Computed values

| formula | space group | system | method | remark | result |
|---|---|---|---|---|---|
| one titanium atom incorporated on the silicon sublattice of CoSi at 0.6 Å below the Co/Si-terminated (100) face | - | - | BEEF-vdW on rescaled rev-vdW-DF2 geometries | the same calculation in rev-vdW-DF2 missed its lab check on pure metals; the clean slab may be magnetic | Ti-for-Si substitution energy vs. solid titanium and silicon -0.04 eV |
| outward Cl diffusion at NiSi$_{2}$(111) (Si-terminated) | - | 2.0 × 10¹⁴ Cl atoms/cm², migration from the most favorable site 2.58–5.16 Å deep to the most favorable one no deeper than 2.58 Å | r2SCAN+rVV10 on rescaled rev-vdW-DF2 geometries | not checked against measurements; a whole plane shifted sideways, so it may depend on the slab's size | overall activation barrier E$_{a}$ (not ZPE-corrected) 0.39 eV |
| dissociation of adsorbed HCN into CH* and N* on Si-terminated Mo$_{5}$Si$_{3}$(110) | - | - | r2SCAN+rVV10//rev-vdW-DF2 | not checked against measurements | ΔE of reaction with adsorbates at infinite separation -0.85 eV |
| gas-phase reaction Al2Me6 → 2 AlMe3 | - | - | r2SCAN-D4//PBE0-D3(BJ) | - | dissociation enthalpy at 298 K 98.6 kJ mol⁻¹ |
| 4-atom Ir cluster on bare β-Si$_{3}$N$_{4}$(0001) | - | lowest in energy among the heaped or upright isomers | r2SCAN+rVV10 | its magnetic state differs between methods; the surface is metastable, as it has a lower form | minimum intra-cluster Ir-Ir bond length 2.45 Å; shortest distance to a surface N atom 1.98 Å; Bader charge transfer from the cluster to the support (positive when the cluster loses electrons) -0.61 e; cluster net spin magnetic moment from Hirshfeld analysis 5.3 μB; adhesion energy relative to the free cluster frozen in its supported geometry (positive = bound) 13.45 eV |
| gas-phase dissociative ionization e⁻ + PCl2(SMe) → PCl(SMe)⁺ + Cl + 2 e⁻ | - | - | CCSD(T)//ωB97X-D3(BJ) | not checked against measurements | thermochemical onset at 0 K 10.75 eV |
| CH$_{3}$-terminated amorphous SiO$_{2}$ (4.1 Si-CH$_{3}$ nm⁻²) | - | O atom (in CO2; bonded to C) of reacted CO2 (turned into C2H3O2 (with CH3 from the slab, on Si)), surface concentration Γ = 0.69 nm⁻² | PBEsol ΔSCF on r2SCAN+rVV10 geometries | not checked against measurements; one small patch, and a learned potential made the glass; other products may be lower | O 1s core-level shift with respect to C-bound O in gaseous CO$_{2}$ -4.48 eV |
| gas-phase dissociative electron attachment e⁻ + Te(OMe) → Te⁻ + OCH3 | - | - | CCSD(T)//ωB97X-D3(BJ) | not checked against measurements | thermochemical onset at 0 K 0.27 eV |
| interstitial O in the stack W(110)/amorphous Al$_{2}$O$_{3}$/W(110), with 6.2 additional O/nm² | - | 1.4 Å from the outermost electrode layer at interface 1, areal density 8.8×10¹³ cm⁻² | LAK | one site in one model; unstable Bader basins | defect-induced gain in Bader electrons of the electrode -1.09; QTAIM atomic charge of O -1.28 e |
| Ia-3 In$_{2}$O$_{3}$ containing 1.9×10²¹ Ta atoms/cm³ in place of 6.25% of the In atoms | - | periodically repeated neutral dopants, site with 6 O neighbors and point symmetry 2, r2SCAN lattice constants of the pristine host, no SOC | LAK on r2SCAN geometries | not checked against measurements; another form is close in energy, and other methods may prefer it; its carriers just fill a band of the ordered array, and might be free in a random alloy | calculated average in-gap impurity band energy relative to the VBM 0.07 eV; calculated E$_{min}$ − E$_{VBM}$ for the impurity band in the gap -0.04 eV; calculated high-energy edge of the impurity band in the forbidden gap, measured from the top of the valence band 0.15 eV; filling fraction of the dopant-induced band in the gap 100 %; projection of the in-gap impurity band onto the Ta atom 0.0 %; weight on the first coordination shell of Ta of the impurity band (IB) within the bandgap 5 % |
| uptake of one C$_{6}$H$_{9}$NO$_{6}$ molecule by [Ti(OH)$_{4}$(H$_{2}$O)$_{2}$](aq) to produce [Ti(C$_{6}$H$_{6}$NO$_{6}$)(OH)(H$_{2}$O)](aq) with loss of 4 H$_{2}$O | - | ligand, in any protonation state: nitrilotriacetate | ωB97M-V/SMD//B3LYP-D4 with no outer waters | not checked against measurements, and ωB97M-V/SMD's mean absolute error on binding constants is 8.1 log units | log K at 25 °C 19.6; standard Gibbs free energy change for the reaction at 25 °C -112.1 kJ mol⁻¹ |
| gas-phase ligand exchange between GaF$_{3}$ and BH$_{3}$ to form GaHF$_{2}$ and BH$_{2}$F | - | - | transition-state theory with Eckart tunneling on PBE0-D3(BJ)//ωB97X-D3(BJ) | not checked against measurements; in ωB97M-V at 300 °C it's limited by collisions, so only an upper bound; overstated, as the saddle lies below the reactants | log10(k$_{∞}$/cm³ molecule⁻¹ s⁻¹) at 100 °C -9.2; log10(k$_{∞}$/cm³ molecule⁻¹ s⁻¹) at 200 °C -9.2; log10(k$_{∞}$/cm³ molecule⁻¹ s⁻¹) at 300 °C -9.1; log10(k$_{∞}$/cm³ molecule⁻¹ s⁻¹) at 400 °C -9.1 |
| amorphous Al2O3 with 7.2 OH per nm² | - | reaction O-[C4H12NSi]* + HfCl4 → O-HfCl3* + [C4H12NSi]Cl at a full inhibitor layer of bis(dimethylamino)dimethylsilane (bound by SiMe2(NMe2)2 + H* → SiC4H12N* + C2H7N; 1.8 per nm²), less one molecule per cell,, 1.11 nm² cell, gas at 10 Pa | transition-state theory on r2SCAN+rVV10 | not checked against measurements; an unconfirmed saddle; one patch of a glass that a learned potential made; the slab has a lower form; with estimated vibrations | log10 of the net rate per site in s⁻¹ at 150 °C, ignoring competing reactions -19.2; log10 of the net rate per site in s⁻¹ at 250 °C, ignoring competing reactions -13.1; log10 of the net rate per site in s⁻¹ at 350 °C, ignoring competing reactions -8.8 |
| bare molybdenum(110) | - | TaCl5 adsorbed on a full inhibitor layer of butanethiol (bound by BuSH → C4H9S* + ½ H2; 5.9 per nm²), surface cell area 1.54 nm² | transition-state theory on rev-vdW-DF2//r2SCAN+rVV10 | not checked against measurements; with estimated vibrations | molecular desorption activation energy from the local Arrhenius slope at 400 °C 0.49 eV; log10 of the molecular desorption rate constant in s⁻¹ at 250 °C 11.9; log10 of the molecular desorption rate constant in s⁻¹ at 400 °C 13.0 |
| indium antimonide | F$\bar{4}$3m, no. 216 | glide on (111) with slip vector 1/6[11$\bar{2}$], glide set, biaxially compressed by 2% parallel to the slip plane | HSE06 on r2SCAN geometries | not checked against measurements; the cell has little or no gap | unstable stacking fault energy γ$_{usf}$ with relaxation only normal to the slip plane 991 mJ/m²; generalized stacking fault energy (GSFE) at the end of the slip path, relaxed only normal to the fault plane 30.0 mJ/m² |
| a-InGaZnO$_{4}$ at a low density of 5.24 g/cm³ | - | O atom (neighbours Zn at 1.87 Å (which has 3 O), Zn at 1.98 Å (4 O), Zn at 2.08 Å (4 O), In at 2.20 Å (3 O); 2.55 Å from the defect) at an O vacancy (charge 0; the missing O was bonded to 3 In and 1 Zn; nearest metals In at 1.5 Å, In at 2.0 Å, Zn at 2.8 Å, In at 2.8 Å and In at 3.3 Å), convolved with a 1 eV broadening function, energies calibrated on the observed peak of ZnO | r2SCAN with a full core hole | not checked against measurements; a learned potential made the glass | O K-edge absorption cross section at the 1st of 4 peaks 0.95 Mb; O K-edge absorption cross section at the 2nd of 4 peaks 0.88 Mb; O K-edge absorption cross section at the 3rd of 4 peaks 0.54 Mb; σ$_{abs}$ at the 4th of 4 O K-edge maxima 0.38 Mb |